Calculated properties

We ran r²SCAN+U on Rb8Mn4F19 (Pm-3m, No. 221) and found that its crystal density is 3.64 g/cm³ and its signed distance to the hull of all other phases (positive above) is 29 meV per atom.
We ran r²SCAN+U on Mn2SiO5 (C2/c, No. 15) and found that its ΔHf is -2.4 eV/atom.
We ran r²SCAN+U on CaFeO4 (I4_1/amd, No. 141) and found that its theoretical smallest valence-to-conduction band separation at the same k-point is 1.72 eV.
When Co2Al2Se2S3 (C2) is calculated with r2SCAN, the magnetic moment per atom is 0.0 μB per atom.
We ran r²SCAN+U on BaCoSi2O6 (C2/c, No. 15) and found that its theoretical smallest valence-to-conduction band separation at the same k-point is 3.69 eV.
We ran HSE06 on Cd3AsSe4Br (P6_3mc, No. 186) and found that its theoretical smallest valence-to-conduction band separation at the same k-point is 2.90 eV.
We ran G0W0 from r²SCAN on RbCaCl3 (R-3c, No. 167) and found that its G0W0-corrected r2SCAN minimum direct band gap is 8.64 eV and its lowest direct bandgap relative to the fundamental bandgap (one-shot GW from r2SCAN) is 0.02 eV.
We ran r2SCAN on Lu2HfO5 (Cmcm, No. 63) and found that its rigidity modulus is 59 GPa and its Young's modulus is 158 GPa.